DFT results

r2SCAN+rVV10 predicts that TaScBa₂Se₆ [P3̄m1, no. 164] has a mass per unit volume of 5.92 g/cm3, an energy relative to competing phases of 44 meV atom⁻¹, a cohesion energy of 5.07 eV per atom and a DOS at EF of 0.05 per eV per atom.

DFT (r2SCAN) gives K2Sb2Si5O16 [P1] a net magnetization of 0.0 μB/atom.

DFT (r2SCAN) predicts that LiIr2Al [Fm-3m] has a formation enthalpy of -0.6 eV per atom.

DFT (r2SCAN) gives V₂Ca₃N₅ [I4/mmm, no. 139] a largest site-resolved magnetic moment of 0.26 μ_B, a saturation magnetization of 0.00 T, a Fermi-level spin polarization magnitude of 0.0 % and an E(lowest non-FM order) − E(FM) of -18 meV per magnetic atom.

r2SCAN+rVV10 predicts that Se₄SCl₂ [P1, no. 1] has a net magnetization of 0.0 μB/atom.

DFT (r2SCAN) predicts that MnNaSb [P4/nmm, no. 129] has a mass per unit volume of 4.47 g/cm3, an energy relative to competing phases of -152 meV atom⁻¹ and a cohesion energy of 2.80 eV per atom. Measurements on it find a density of 4.39 g/cm³ (Cu2Sb type, measured density).

DFT (r2SCAN) gives Ag₃Mn₄Y [P4/mmm, no. 123] a volume per atom of 18 Å³ per atom.

r2SCAN+U gives Fe₃Ni₂F₁₀ [C2/m, no. 12] a formation enthalpy of -2.4 eV per atom.

r2SCAN+rVV10 predicts that Mn₆As₂Se₃ [R3m, no. 160] has a largest site-resolved magnetic moment of 4.37 μ_B, a saturation magnetization of 0.00 T and an E(lowest non-FM order) − E(FM) of -226 meV per magnetic atom.

r2SCAN+rVV10 predicts that CrOF [P4₁2₁2, no. 92] has a volume per atom of 10 Å³ per atom.

DFT (r2SCAN) gives WLi₄O₅ [I4/m, no. 87] a net magnetization of 0.0 μB/atom.

r2SCAN+rVV10 predicts that lead hafnate (PbHfO₃) [R3m, no. 160] has a net magnetization of 0.0 μB/atom.

DFT (r2SCAN) gives Mn₅Ge₃N [P6₃/mcm, no. 193] a largest site-resolved magnetic moment of 3.32 μ_B, a saturation magnetization of 0.35 T, a Fermi-level spin polarization magnitude of 2 % and an E(lowest non-FM order) − E(FM) of -44.3 meV per magnetic atom.

r2SCAN+rVV10 predicts that CrAsO3 [R-3] has a largest site-resolved magnetic moment of 2.32 μ_B, a saturation magnetization of 0.00 T and an E(lowest non-FM order) − E(FM) of -144 meV per magnetic atom.

r2SCAN+U predicts that CrLu₃O₆ [Ia3̄, no. 206] (remark: the magnetic order is undecided) has a largest site-resolved magnetic moment of 2.54 μ_B, a saturation magnetization of 0.27 T and an E(lowest non-FM order) − E(FM) of 0.0 meV per magnetic atom.

DFT-PBE gives LaCuAs [P63/mmc] a mass per unit volume of 7.08 g/cm3, a cohesion energy of 4.51 eV per atom and a DOS at EF of 0.94 per eV per atom.

r2SCAN+U gives bismuth iron garnet (Bi₃Fe₅O₁₂) a bulk modulus B0 of 135 GPa.

DD-r2SCANH with spin-orbit coupling gives tellurium disulfide (TeS₂) [C2, no. 5] a difference between the lowest direct and fundamental band gaps (E_dir − Eg) in DD-r2SCANH of 0.37 eV.

DFT-PBE gives ZnCuGd [Pnma, no. 62] a volume per atom of 19 Å³ per atom.

DFT-PBE predicts that Cs4HfSe4 [P42/nmc] (no spin) has a formation enthalpy of -1.3 eV per atom.

r2SCAN+rVV10 gives FeTaSe3 [P21/m] a mass per unit volume of 7.19 g/cm3, an energy relative to competing phases of 11 meV atom⁻¹, a cohesion energy of 4.98 eV per atom and a DOS at EF of 0.10 per eV per atom.

r2SCAN+U predicts that Mn₂F₅ [Imma, no. 74] has a net magnetization of 0.0 μB/atom.

PBEsol+DMFT at 600 K with a fixed double counting, paramagnetic gives Ni₂AcLaO₆ [R32, no. 155] (double counting: fixed, kelvin: 600) a DMFT-calculated electronic gap of the paramagnet of 0.0 eV, a DFT+DMFT mass enhancement factor of 2.5, an electronic specific heat coefficient γ per formula unit from dynamical mean-field theory of 17.0 mJ/(mol K²), a largest long-lived local moment along one axis in paramagnetic DMFT of 0.5 μ_B and a largest instantaneous local magnetic moment along one axis from DMFT of 1.34 μ_B.

DFT (r2SCAN) predicts that MnNbB₄ [Pbam, no. 55] (remark: the magnetic order is undecided) has a largest site-resolved magnetic moment of 1.84 μ_B, a saturation magnetization of 0.00 T, a Fermi-level spin polarization magnitude of 0.0 % and an E(lowest non-FM order) − E(FM) of -6 meV per magnetic atom.

DFT (r2SCAN) gives MnThBr6 [R3] a mass per unit volume of 4.50 g/cm3, an energy relative to competing phases of 21 meV atom⁻¹ and a cohesion energy of 3.83 eV per atom.

DFT (r2SCAN) predicts that PbHgO3 [R-3c] has a volume per atom of 14 Å³ per atom.

DD-r2SCANH with spin-orbit coupling predicts that HfZr2O6 [C2/c] has a difference between the lowest direct and fundamental band gaps (E_dir − Eg) in DD-r2SCANH of 0.08 eV.

DFT-PBEsol gives full-Heusler Rh₂MnHf a formation enthalpy of -0.6 eV per atom.

DFT-PBE gives Pb₃NaCsF₈ [Pm3̄m, no. 221] a mass per unit volume of 6.26 g/cm3, an energy relative to competing phases of 83 meV atom⁻¹ and a cohesion energy of 3.93 eV per atom.

DFT (r2SCAN) gives PaLi₃O₄ [I4/mmm, no. 139] a formation enthalpy of -2.9 eV per atom.

DFT (HSE06) gives iron(II) oxide (FeO) [C2/c, no. 15] (start: HSE06) a HSE06 starting-point band gap for G0W0 of 2.28 eV.

DFT (r2SCAN) gives RhNa₂As [Cmcm, no. 63] a net magnetization of 0.4 μB/atom.